According to r²SCAN ΔSCF, Cl on C's site next to Ga on Si's site in 4H-SiC (P63mc) (4H polytype, charge -2, on the C site with 4 Si at 1.88 to 1.90 Å and the Si site with 4 C at 1.88 to 1.89 Å, atom: Cl with 3 Si at 2.13 to 2.60 Å and 1 Ga at 2.30 Å, part of the defect) (remark: such values missed their lab check, which had only other elements) has a core-level Cl 2p binding-energy shift (relative to Cl on C's site at charge +3) of -3.20 eV, an initial-state part of the Cl 2p shift (relative to Cl on C's site at charge +3) of -3.32 eV and a final-state (screening) part of the Cl 2p shift (relative to Cl on C's site at charge +3) of 0.12 eV. At the r²SCAN+rVV10//rev-vdW-DF2 level, the reaction Ta((CH3)3CN)(HN(CH3)2)(NH)* → Ta((CH3)3CN)(NH)* + HN(CH3)2* on N-terminated ε-TaN(10-11) (remark: this method puts whole depositions too far uphill) shows a reaction energy (each species adsorbed separately) of 0.09 eV. At the DFT-r2SCAN level, an O atom (neighbours Ga at 1.90 Å (which has 5 O), In at 2.17 Å (6 O), In at 2.23 Å (4 O), In at 2.41 Å (5 O); 2.73 Å from the defect) at interstitial H (charge -1; as H on metal; nearest metals Zn at 1.7 Å, In at 1.8 Å, Zn at 2.8 Å, Ga at 3.1 Å and In at 3.2 Å) in In-Ga-Zn oxide (amorphous, 3:1:1 metal atomic ratio) (remark: not checked against measurements; a learned potential made the glass; usually not the lowest form at this charge; without the cell's charged background, about 0.2 eV higher per unit of positive charge; with the core hole its sign may differ) shows an initial-state O 1s binding-energy shift (relative to its element's mean in the defect-free film) of -0.04 eV and an initial-state O 1s binding-energy shift (relative to the same atom without the defect) of -0.57 eV. At the DFT-PBEsol level, the band of the Si-O stretch of OH bonded to Si (mixed with the motion of the slab's own bonds; the lower in wavenumber of 2 such; one mode per cell) at the reacting site after the step O-SiMe3* + ZrCl4 → O-ZrCl3* + SiMe3Cl (earlier: SiMe3(NMe2) binds at O-H and loses NMe2 as HNMe2) on α-cristobalite SiO₂(101) with a single-silanol density of 4.9 nm⁻² (1.6 nm² cell) (remark: the product may have lower forms) shows a mean length of the stretching bonds of 1.642 Å. According to ωB97M-V/C-PCM//B3LYP-D4, the aqueous cleavage of the Si-N bond of SiF3-NHSiH3 (a cluster model of silicon nitride) by HF2⁻ (6 further explicit waters, etchant at 1 mol/L, associative path) (remark: this method missed its lab check; rough, as its top isn't a saddle; ωB97M-V's Si-N barriers are far below those from measured etch rates) has a Gibbs energy barrier at 25 °C (largest rise from the reactants or any minimum reached first) of 42.7 kJ/mol and a log10 of the Eyring rate per bond in s⁻¹ (25 °C, 1 mol/L of etchant) of 5.3. According to DFT-r2SCAN, Pb_In in Al₃As₄In (P4̄3m) (an ordered alloy) has a Bader charge of the Pb atom (defect charge +1) of 0.60 e, a Bader charge of the Pb atom (defect charge 0) of 0.59 e and a Bader charge of the Pb atom (defect charge -1) of 0.58 e. According to r²SCAN+rVV10//rev-vdW-DF2, the reaction Cu(hfac)(cod)* → Cu(cod)* + hfac* on Al-terminated θ-CuAl2(001) precovered with 13.7 H per nm² (1.83 nm² cell, cod: 1,5-cyclooctadiene, hfac: hexafluoroacetylacetonate) (remark: the same calculation in rev-vdW-DF2 missed its lab check on clean surfaces' barriers; the surface itself rearranges; the layer rearranges into a higher form than its reference, and a lower one may exist; an adsorbed state may be short-lived; it may split as it lands; the barrier may be too high, as the path starts above the reactants' lowest state; the saddle has no imaginary mode on a rigid slab; may include a further rebuilding of the surface) has an activation barrier from the adsorbed reactant of 0.76 eV. According to ωB97X-D3(BJ), the reactant complex of the gas-phase oxidative addition Rh(C2H4)(acac) + PH3 → RhH(C2H4)(acac)(PH2) (singlet; acac: acetylacetonate) has an entropy at 298 K and 1 bar relative to the separated reactants of -151.1 J/(mol K) and a total Hirshfeld charge on the first reactant's atoms of -0.15 e. At the r²SCAN on HSE06 geometries level, the In_Sn–Ga_Sn center in rutile O₂Sn (charge -1, spin 1/2, about Cs symmetry, nucleus: O with 1 Ga at 2.13 Å, 1 Sn at 2.16 Å and 1 In at 2.28 Å, with the most spin) shows a quadrupole coupling eQVzz/h of ¹⁷O of -11.4 MHz and a net spin on the atom (in its Voronoi cell) of 0.798 electrons. At the harmonic transition-state theory on RPBE//rev-vdW-DF2 level, the dissociation of Co(CH₂CHCH₂)(CO)₃* into Co(CH₂CHCH)(CO)₃* and H* on the Si-terminated CoSi₂(111) surface precovered with 16.1 Si atoms/nm² (1.49 nm² cell) (remark: the barrier may be too low, as DFT didn't follow the whole path; may be too fast, as any rise to the separated fragments isn't counted) shows a log10 of the forward rate constant in s⁻¹ (200 °C) of 6.4, a log10 of the forward rate constant in s⁻¹ (300 °C) of 7.5, a log10 of the forward rate constant in s⁻¹ (400 °C) of 8.4 and a log10 of the reaction probability per collision from the gas (300 °C) of -10.7. According to DFT-HSE06, Mg_Ti in rutile O₂Ti (net spin 1 μB at charge -1 and 0 μB at charge -2) (remark: one charge is never the lowest (negative U); depends on the cell's size; such barriers missed their lab check, and real ones can be far lower) has a classical capture barrier from the configuration-coordinate curves (electron capture at charge -1) of 0.58 eV. According to r²SCAN ΔSCF, an O atom (neighbours Ga at 1.82 Å (which has 4 O), Zn at 1.97 Å (4 O), In at 2.19 Å (5 O)) in In-Ga-Zn oxide (amorphous, 2:1:3 metal atomic ratio) (defect-free, quenched sample 4) (remark: not checked against measurements; a learned potential made the glass) has a core-level O 1s binding-energy shift (relative to its element's mean in the defect-free film) of 0.04 eV. According to DFT-r2SCAN, an O atom (bonded to 2 Ga; to 3 Ga without the defect; 1.44 Å from the defect) at an O vacancy holding two H (charge +2; as one H on metal and a hydroxyl; the missing O was bonded to 3 Ga; nearest metals Ga at 1.8 Å, Ga at 1.8 Å, Ga at 2.3 Å, Ga at 2.9 Å and Ga at 3.3 Å) in non-crystalline Ga₂O₃ (remark: such values missed their lab check; a learned potential made the glass) has a quadrupole coupling C_Q of ¹⁷O of -5.31 MHz and a field-gradient asymmetry η of 0.82. According to G0W0@ωB97X-D3(BJ)//ωB97X-D3(BJ), gaseous BMe2F (name: fluorodimethylborane) has a binding energy of occupied level 7 (counted from the highest, with levels of like energy grouped) of 18.5 eV. According to B3LYP-D4/C-PCM, the third transition state in the aqueous oxidation of the Si-Si bond of SiF3-SiH2SiH3 (a cluster model of silicon) by H2O2 (3 further explicit waters, etchant at 1 mol/L, multistep oxidation; at this point: Si-O forms, Si-Si breaks, O-O breaks and H transfer) has a Si-Si distance (bond to the leaving group) of 2.438 Å and a magnitude of the imaginary frequency of 340 cm-1. At the r²SCAN on r²SCAN+rVV10 geometries level, a surface N atom (bonded to 3 Ga, and to Mg of the adsorbate; 0.1 Å above the adsorbate-free surface's top heavy atom) beside intact adsorbed MgCp2 on pristine GaN(101̄0) (coverage 1.01 per nm²) (remark: partly dissociated, with a bond stretched by over 18%) shows a Bader charge of N (ground state) of -1.68 e and a Bader charge of N (with the core hole, counting its charge) of -1.38 e. At the PBEsol on HSE06 geometries level, the Y_Hf–Sc_Hf center in HfO₄Zr (Pc) (polar orthorhombic phase, Hf and Zr in alternate (001) planes, charge -1, spin 1/2, about C1 symmetry, nucleus: Y with 7 O at 2.16 to 2.43 Å, part of the defect, 2.43 Å from the atom with the most spin) (remark: this charge is never the stable one; the isotropic part lacks core polarization) shows an isotropic ⁸⁹Y hyperfine coupling a of -1.79 MHz and an axial ⁸⁹Y hyperfine coupling b (A∥ = a + 2b) of -1.84 MHz. At the binary-encounter-Bethe (BEB) theory on G0W0 levels//ωB97X-D3(BJ) level, gaseous ZrCpMe3 (name: (cyclopentadienyl)trimethylzirconium) (remark: not checked against measurements) shows a total electron-impact ionization cross section at 70 eV of 27.7 Å², a total electron-impact ionization cross section at 100 eV of 26.6 Å², a total electron-impact ionization cross section at 200 eV of 20.7 Å², a total electron-impact ionization cross section at 500 eV of 11.9 Å² and a total electron-impact ionization cross section at 1000 eV of 7.20 Å². According to HSE06 on r²SCAN geometries, an O atom (bonded to 1 In and 2 Ga; 3.05 Å from the defect) at an O vacancy (charge +2; the missing O was bonded to 2 In, 1 Ga and 1 Zn; nearest metals Ga at 2.1 Å, In at 2.3 Å, Zn at 2.6 Å, In at 3.1 Å and Zn at 3.3 Å) in amorphous In-Ga-Zn oxide (In:Ga:Zn = 1:2:1) (remark: such values missed their lab check; a learned potential made the glass) has a quadrupole coupling C_Q of ¹⁷O of 5.90 MHz. At the HSE06+rVV10 on r²SCAN+rVV10 geometries level, one Zr atom on a free-standing octahedral (1T) PtS₂ monolayer missing one S atom from its upper face (remark: not checked against measurements; assumes that the spin changes freely; at its deepest site the atom has taken the place of one Pt, which it pushed off; a lower state that displaces an atom of the sheet isn't counted) shows a barrier to pass through the sheet from its deepest site of 3.32 eV. According to HISS + transition-state theory with a kT/h prefactor, a Ge dangling bond with two Ge and one Si back-bond near the SiO₂/Si₀.₂₅Ge₀.₇₅(001) interface, the Si₀.₂₅Ge₀.₇₅ relaxed (0.5 Å into the Si0.25Ge0.75 from interface 2, total charge 0, reaction: Ge-H → H in one of that atom's back bonds) (remark: one path at one site in one model; the same calculation in HSE06 missed its lab check) has a log10 of the zero-point-corrected forward rate per second (at 125 °C) of -7.0 and a log10 of the zero-point-corrected forward rate per second (at 400 °C) of 1.4. At the LAK on r²SCAN geometries level, an In atom (bonded to 5 O; 3.53 Å from the defect) at two interstitial H from a split H2 (charge 0; as one H on metal and a hydroxyl; the metals nearest to either H are In at 1.8 Å, Ga at 2.3 Å, In at 2.7 Å, In at 2.7 Å and In at 2.8 Å) in a-In-Ga-O (cation ratio In:Ga = 1:1) (remark: such values missed their lab check, which had only other elements; a learned potential made the glass) shows a quadrupole coupling C_Q of ¹¹⁵In of -179 MHz. According to r²SCAN+rVV10, a free-standing (110) film of 6 cation layers cut from rutile (P42/mnm) TiO2 (2×1 cell, bare, doped with 1 Al for Ti and 1 interstitial H per 38 Å² cell, dopants in the outermost cation layer) (remark: not checked against measurements) has a mean change on doping in the bond vectors of cation layer 1 (counted from the face near the dopants) of 0.16 Å, a mean change on doping in the bond vectors of cation layer 2 (counted from the face near the dopants) of 0.08 Å, a mean change on doping in the bond vectors of cation layer 3 (counted from the face near the dopants) of 0.04 Å, a mean change on doping in the bond vectors of cation layer 4 (counted from the face near the dopants) of 0.02 Å, a mean change on doping in the bond vectors of cation layer 5 (counted from the face near the dopants) of 0.01 Å and a mean change on doping in the bond vectors of cation layer 6 (counted from the face near the dopants) of 0.00 Å. According to PBE0-D3(BJ)//ωB97X-D3(BJ), the gas-phase dissociative electron attachment e⁻ + YCl2(OtBu) → YCl(OtBu)⁻ + Cl (remark: not checked against measurements) has a thermochemical threshold energy at 0 K of 4.21 eV.